When AlAs4Ga2In (P-42m, tetragonal) is calculated with HSE (remark: doubtful: it includes the strain energy of another functional's geometry), the InGa3As4–InAl3As4 mixing energy (P-43m endmembers as reference) is 0.187 meV/atom.